Calculated properties

HSE06 on r²SCAN geometries run on amorphous mixed oxide of indium, gallium and zinc in the atomic proportions 1:4:1, O atom (neighbours Ga at 1.85 Å (which has 3 O), In at 2.14 Å (5 O), In at 2.19 Å (6 O); 3.09 Å from the defect) at an O vacancy (charge +1; the missing O was bonded to 3 Ga; nearest metals Ga at 1.6 Å, Ga at 1.8 Å, Ga at 2.4 Å, Ga at 3.6 Å and Ga at 3.7 Å) (remark: a learned potential made the glass; this form is never the stable one in HSE06) finished: s-like net spin within the atom's PAW radius = 0.005 electrons, p-projected spin density integrated over the atomic PAW sphere = 0.056 electrons
r²SCAN run on indium gallium oxide (amorphous, 1 In per 5 Ga), Ga atom (neighbours O at 1.86, 1.87, 1.87 and 1.88 Å; nearest metal Ga at 3.04 Å; 2.17 Å from the defect) at an O vacancy holding one H (charge 0; as H on metal; the missing O was bonded to 3 Ga; nearest metals Ga at 1.7 Å, Ga at 1.9 Å, Ga at 2.2 Å, In at 3.1 Å and Ga at 3.4 Å) (remark: a learned potential made the glass; this form is never the stable one in HSE06) finished: s-like net spin within the atom's PAW radius = 0.002 electrons, p-projected spin density integrated over the atomic PAW sphere = -0.002 electrons, d-orbital spin population in the atom's PAW sphere = 0.000 electrons
r²SCAN run on amorphous InGaZnO4 of low density (5.53 g/cm³), In atom (neighbours O at 2.07, 2.11, 2.12, 2.18 and 2.24 Å; H at 2.43 Å; nearest metal Zn at 3.05 Å; 2.43 Å from the defect) at interstitial H (charge 0; as H on metal; nearest metals Zn at 1.8 Å, In at 2.4 Å, Zn at 2.5 Å, In at 2.9 Å and Ga at 3.2 Å) (remark: a learned potential made the glass; this form is never the stable one in HSE06) finished: s-like net spin within the atom's PAW radius = -0.004 electrons, p-projected spin density integrated over the atomic PAW sphere = -0.004 electrons, d-orbital spin population in the atom's PAW sphere = 0.002 electrons
r²SCAN run on amorphous In-Ga-Zn oxide (In:Ga:Zn = 1:1:2), H atom (neighbours Zn at 1.69 Å (which has 3 O), Zn at 1.75 Å (4 O); nearest O at 2.57 and 2.82 Å) at an O vacancy holding one H (charge 0; as H on metal; the missing O was bonded to 1 In and 2 Zn; nearest metals In at 1.6 Å, Zn at 2.2 Å, Zn at 2.4 Å, Zn at 3.1 Å and Ga at 3.4 Å) (remark: a learned potential made the glass; it may ionize in a larger cell; this form is never the stable one in HSE06) finished: s-like net spin within the atom's PAW radius = 0.004 electrons
HSE06 on r²SCAN geometries run on amorphous In-Ga-Zn oxide (In:Ga:Zn = 1:3:6), Ga atom (neighbours O at 1.81, 1.82 and 1.93 Å; nearest metal Ga at 2.65 Å; 1.89 Å from the defect) with the most spin in its sphere at an O vacancy holding one H (charge 0; as H on metal; the missing O was bonded to 1 In, 2 Ga and 1 Zn; nearest metals Ga at 1.7 Å, Ga at 1.9 Å, Zn at 1.9 Å, In at 2.6 Å and Ga at 3.2 Å) (remark: a learned potential made the glass; this form is never the stable one in HSE06) finished: s-like net spin within the atom's PAW radius = 0.056 electrons, p-projected spin density integrated over the atomic PAW sphere = 0.089 electrons, d-orbital spin population in the atom's PAW sphere = 0.015 electrons
HSE06 on r²SCAN geometries run on gallium zinc oxide (amorphous, 2 Ga per 1 Zn), Ga atom (neighbours O at 1.86, 1.87, 1.94, 1.95 and 2.21 Å; nearest metal Ga at 2.73 Å; 2.01 Å from the defect) at an O vacancy holding one H (charge 0; as H on metal; the missing O was bonded to 2 Ga and 1 Zn; nearest metals Ga at 1.9 Å, Ga at 2.0 Å, Zn at 2.1 Å, Ga at 2.6 Å and Zn at 3.1 Å) (remark: a learned potential made the glass; this form is never the stable one in HSE06) finished: s-like net spin within the atom's PAW radius = 0.005 electrons, p-projected spin density integrated over the atomic PAW sphere = 0.004 electrons, d-orbital spin population in the atom's PAW sphere = 0.001 electrons
r²SCAN run on amorphous mixed oxide of indium, gallium and zinc in the atomic proportions 1:2:1, O atom (neighbours Ga at 1.90 Å (which has 4 O), Zn at 1.96 Å (4 O), Zn at 2.00 Å (4 O); 2.09 Å from the defect) at an O vacancy (charge +1; the missing O was bonded to 1 In and 2 Ga; nearest metals Ga at 1.7 Å, In at 1.8 Å, Ga at 2.8 Å, Zn at 3.3 Å and Ga at 3.4 Å) (remark: a learned potential made the glass; this form is never the stable one in HSE06) finished: s-like net spin within the atom's PAW radius = 0.007 electrons, p-projected spin density integrated over the atomic PAW sphere = 0.046 electrons
LAK on r²SCAN geometries run on gallium zinc oxide (amorphous, 1 Ga per 2 Zn), O atom (neighbours Zn at 1.95 Å (which has 4 O), Zn at 1.97 Å (5 O), Zn at 1.98 Å (4 O); H at 2.20 Å; 2.2 Å from the defect) with the most spin in its sphere at interstitial H (charge 0; as H on metal; nearest metals Zn at 1.6 Å, Zn at 1.7 Å, Ga at 2.6 Å, Zn at 2.7 Å and Zn at 2.9 Å) (remark: a learned potential made the glass; the structure isn't a minimum in HSE06; this form is never the stable one in HSE06) finished: s-like net spin within the atom's PAW radius = 0.006 electrons, p-projected spin density integrated over the atomic PAW sphere = 0.186 electrons